First-principles data

Within PET-OMat-S (machine-learned potential), Br2FeNiP2 (Pm, No. 6) is found to have a lowest optical phonon at the zone centre (negative if imaginary) of 93.12 cm⁻¹.
Within PBE, AlGe2O6Ta (P4/mmm, No. 123) is found to have a lowest optical phonon at the zone centre (negative if imaginary) of -250.2 cm⁻¹.
1T-SnSe2 (P-3m1) (-0.75% uniaxial strain along [0001]) was studied in MACE-MPA-0+D3(BJ) (machine-learned potential), where its lowest optical phonon at the zone centre (negative if imaginary) equals 117.8 cm⁻¹.
Ag2As2Ce (P-3m1, No. 164) (-0.5% isotropic strain within the (10-10) plane) was studied in PET-OMat-S+D3(BJ) (machine-learned potential), where its lowest optical phonon at the zone centre (negative if imaginary) equals 79.29 cm⁻¹.
Within AM05, CsCl-type MgPd (Pm-3m, No. 221) (+2% axial strain in the [001] direction) is found to have a lowest optical phonon at the zone centre (negative if imaginary) of 250.5 cm⁻¹.
Within PET-MAD-S 1.6 (machine-learned potential), Si5Sn (Amm2, No. 38) is found to have a lowest optical phonon at the zone centre (negative if imaginary) of 61.93 cm⁻¹.
Within PBEsol, Na6PBi (P-6m2) (+0.75% biaxial strain in the (0001) plane) is found to have a lowest optical phonon at the zone centre (negative if imaginary) of 52.19 cm⁻¹.
ScGaGeSiO7 (P1) (-3% biaxial strain in the (001) plane) was studied in r2SCAN, where its lowest optical phonon at the zone centre (negative if imaginary) equals 106.2 cm⁻¹, its mean electronic relative permittivity equals 3.472 and its long-wavelength refractive index (mean over directions) equals 1.863.
Within PET-OMAD-S (machine-learned potential), ordered Ga0.5Al0.5P (P3m1, No. 156) (keeping the GaAlAs2 lattice) is found to have a lowest optical phonon at the zone centre (negative if imaginary) of 96.00 cm⁻¹.
Within GFN1-xTB (tight binding), AlGa3In2N6 (P31m, No. 157) is found to have a lowest optical phonon at the zone centre (negative if imaginary) of 82.06 cm⁻¹.
ordered Sn0.8125Si0.1875 (P3m1, No. 156) was studied in GFN1-xTB (tight binding), where its lowest optical phonon at the zone centre (negative if imaginary) equals 15.88 cm⁻¹.
ordered MgSe0.5Te0.5 (R3m, No. 160) was studied in SevenNet-l3i5 (machine-learned potential), where its lowest optical phonon at the zone centre (negative if imaginary) equals 50.92 cm⁻¹.
Within PET-OMat-S+D3(BJ) (machine-learned potential), Zn6SSe3Te2 (P3m1) is found to have a lowest optical phonon at the zone centre (negative if imaginary) of 24.99 cm⁻¹.
Within MACE-MPA-0 (machine-learned potential), SnSb2S2Te2 (I-4m2) is found to have a lowest optical phonon at the zone centre (negative if imaginary) of -208.4 cm⁻¹.
Within PET-MAD-S 1.6 (machine-learned potential), L10 CuNi (+3% axial strain along [100] at fixed cross-section) is found to have a lowest optical phonon at the zone centre (negative if imaginary) of 200.7 cm⁻¹.
Sn3P4 (P63/m) was studied in PET-MAD-S 1.6 (machine-learned potential), where its lowest optical phonon at the zone centre (negative if imaginary) equals -90.95 cm⁻¹.
CuO2Zn (P3m1, No. 156) was studied in SevenNet-0 (machine-learned potential), where its lowest optical phonon at the zone centre (negative if imaginary) equals 68.80 cm⁻¹.
Within PET-OMat-S (machine-learned potential), CoNi4Si4Ti3 (Pm, No. 6) is found to have a lowest optical phonon at the zone centre (negative if imaginary) of 104.7 cm⁻¹.
Within SevenNet-l3i5 (machine-learned potential), tetragonal perovskite LaLiO6Ti2 is found to have a lowest optical phonon at the zone centre (negative if imaginary) of -207.9 cm⁻¹.
Within LDA, AsGa3P2 (P3m1, No. 156) is found to have a lowest optical phonon at the zone centre (negative if imaginary) of 62.35 cm⁻¹.
Within PET-MAD-S 1.6 (machine-learned potential), Au2CuSn (P21/m, No. 11) is found to have a lowest optical phonon at the zone centre (negative if imaginary) of 41.86 cm⁻¹.
Li3PtSn4 (P2/m, No. 10) was studied in PET-OMAD-S (machine-learned potential) (remark: doubtful: it relaxed to a cell whose proportions differ from the given one's by over 8%), where its lowest optical phonon at the zone centre (negative if imaginary) equals -46.60 cm⁻¹.
Within GFN1-xTB (tight binding), wurtzite cuprous chloride (+3% biaxial (0001) strain at constant perpendicular cell length) is found to have a lowest optical phonon at the zone centre (negative if imaginary) of 55.41 cm⁻¹.
rock-salt titanium mononitride (+0.75% isotropic strain within the (001) plane) was studied in AM05, where its lowest optical phonon at the zone centre (negative if imaginary) equals 513.0 cm⁻¹.
Within r2SCAN, an isolated sheet of MoSSe is found to have a lowest optical phonon at the zone centre (negative if imaginary) of 139.8 cm⁻¹.
ordered GaP0.75Sb0.25 (Amm2, No. 38) was studied in WC, where its lowest optical phonon at the zone centre (negative if imaginary) equals 40.23 cm⁻¹.
ordered Sc0.75Al0.25N (C2/m, No. 12) (-1.6% isotropic strain within the (001) plane) was studied in PET-OMat-S (machine-learned potential), where its lowest optical phonon at the zone centre (negative if imaginary) equals 155.4 cm⁻¹.
CdZnSSe (Pmm2) was studied in PBE, where its lowest optical phonon at the zone centre (negative if imaginary) equals 60.24 cm⁻¹.
Within PET-OMat-S (machine-learned potential), Ti2SiGe (P2/m) (-1.2% uniaxial strain along [100]) is found to have a lowest optical phonon at the zone centre (negative if imaginary) of 93.78 cm⁻¹.
Ca3GaN3 (P4/mmm, No. 123) was studied in MACE-MPA-0 (machine-learned potential), where its lowest optical phonon at the zone centre (negative if imaginary) equals 89.77 cm⁻¹.
Within PET-OMat-S (machine-learned potential), Mn3Cu3ZnAl5 (P4mm) is found to have a lowest optical phonon at the zone centre (negative if imaginary) of 64.04 cm⁻¹.
CdI2-type hafnium(IV) selenide (+3% biaxial (0001) strain at constant perpendicular cell length) was studied in LDA, where its lowest optical phonon at the zone centre (negative if imaginary) equals 92.93 cm⁻¹.